First-principles data

| Compound | Symmetry | Case | Method | Result |
|---|---|---|---|---|
| VNiGe2Si2 | F222 | - | GGA-PBE | volume 14 Å³ per atom |
| CuRb4PBr3 | P-6m2 | 0.5 GPa | GGA-PBE | net magnetic moment 0.0 μB per atom |